Simulation summary

Within rev-vdW-DF2, the reaction Mo(PhEt)* + O* → Mo* + cyclo[C(CH2CH3)CHCH(O)CHCHCH]* on Mo(111) (PhEt: ethylbenzene) (remark: the saddle is only one stage's, and another may be higher; DFT didn't follow the whole path; an earlier saddle may be higher) is found to have a d_TS(Mo-C), breaking bond of 2.64 angstrom, a carbon-oxygen distance in the activated complex (bond being formed) of 1.87 angstrom, an abs(ν_imag) at the TS, rigid slab of 433 1/cm, a transition-state net Bader charge of the adsorbate of -1.72 e and an E_ZPE(TS) − E_ZPE(IS) of -0.14 eV.